Formula  System  Theory  Remark  Result
Hf substituting for Zr in amorphous Zr41Si11N48  mean over sites  RPBE on r²SCAN geometries  not checked against measurements; a learned potential made the glass  substitutional formation energy referenced to bulk Hf and bulk Zr -0.05 eV
Si-terminated PtSi(011) surface with one Si atom at 1.9 Å depth replaced by Zr  axes b < a < c  RPBE on rescaled rev-vdW-DF2 geometries  the same calculation in rev-vdW-DF2 missed its lab check on pure metals  ΔE_sub (Zr from Zr(s), Si to Si(s)) 0.31 eV; ΔE_seg (this site minus the equivalent site at 5.1 Å depth) 0.02 eV
Ge substituting for W in amorphous Ru46W28N26  mean over sites  r2SCAN  not checked against measurements; a learned potential made the glass; only 2 sites gave a value  substitutional formation energy referenced to bulk Ge and bulk W 1.32 eV
Be substituting for Ni in amorphous Ni60Nb40  mean over sites  PBEsol on r²SCAN geometries  not checked against measurements; a learned potential made the glass; only 2 sites gave a value  substitutional formation energy referenced to bulk Be and bulk Ni 0.07 eV
Si-terminated ZrSi2(021) surface with one Si atom at 5.6 Å depth replaced by S  axes c < a < b  RPBE on rescaled rev-vdW-DF2 geometries  the same calculation in rev-vdW-DF2 missed its lab check on pure metals  incorporation energy of S in place of Si (vs. gaseous H2S less H2 for S, crystalline Si for the removed atom) 0.61 eV
Zn substituting for Ru in amorphous Ru37Ta37N26  mean over sites  RPBE on r²SCAN geometries  not checked against measurements; a learned potential made the glass; only 2 sites gave a value  substitutional formation energy referenced to bulk Zn and bulk Ru 0.32 eV
Zr in place of one Ta atom 2.2 Å below the Ta(110) surface  -  RPBE on rescaled rev-vdW-DF2 geometries  the same calculation in rev-vdW-DF2 missed its lab check on pure metals  ΔE_sub (Zr from Zr(s), Ta to Ta(s)) 0.54 eV; ΔE_seg (this site minus the equivalent site at 4.6 Å depth) 0.03 eV
substitutional Mg at the Ti site 0.2 Å below the Si/Ti-terminated Ti5Si3(0001) surface  -  r²SCAN+rVV10 on rescaled rev-vdW-DF2 geometries  the same calculation in rev-vdW-DF2 missed its lab check on pure metals; the slab may have a lower magnetic state  ΔE_sub (Mg from Mg(s), Ti to Ti(s)) 0.30 eV; ΔE_seg (this site minus the equivalent site at 5.1 Å depth) -1.17 eV
Mg substituting for Ir in amorphous Ir45Ta55  mean over sites  RPBE on r²SCAN geometries  not checked against measurements; a learned potential made the glass; only 2 sites gave a value  substitutional formation energy referenced to bulk Mg and bulk Ir 1.27 eV
substitutional Pd at a site 2.4 Å below the Al(111) surface  -  rev-vdW-DF2  this method missed its lab check on pure metals  ΔE_sub (Pd from Pd(s), Al to Al(s)) -1.39 eV; ΔE_seg (this site minus the equivalent site at 4.7 Å depth) 0.06 eV
substitutional Pd at a site 1.2 Å below the Rh(110) surface  -  RPBE on rescaled rev-vdW-DF2 geometries  the same calculation in rev-vdW-DF2 missed its lab check on pure metals  ΔE_sub (Pd from Pd(s), Rh to Rh(s)) 0.20 eV; ΔE_seg (this site minus the equivalent site at 5.2 Å depth) -0.09 eV
Hf substituting for Ta in amorphous Ru37Ta37N26  mean over sites  PBEsol on r²SCAN geometries  not checked against measurements; a learned potential made the glass; only 2 sites gave a value  substitutional formation energy referenced to bulk Hf and bulk Ta -0.68 eV
Nb on W's site in amorphous W64B20N16  mean over sites  r2SCAN  not checked against measurements; a learned potential made the glass  substitutional formation energy referenced to bulk Nb and bulk W -0.58 eV
Ni in place of one Si atom 2.8 Å below the Si/Ti-terminated C54-TiSi2(131) surface  axes a < b < c  r²SCAN+rVV10 on rescaled rev-vdW-DF2 geometries  the same calculation in rev-vdW-DF2 missed its lab check on pure metals  energy of substituting an atom from ferromagnetic solid nickel for silicon, with the removed atom going to solid silicon 0.76 eV; ΔE_seg (this site minus the equivalent site at 4.6 Å depth) -0.49 eV
Na substituting for Hf in amorphous Hf41Si11N48  mean over sites  RPBE on r²SCAN geometries  not checked against measurements; a learned potential made the glass  substitutional formation energy referenced to bulk Na and bulk Hf 1.95 eV
Hf substituting for Ta in amorphous TaB2  mean over sites  r2SCAN  not checked against measurements; a learned potential made the glass  substitutional formation energy referenced to bulk Hf and bulk Ta -0.55 eV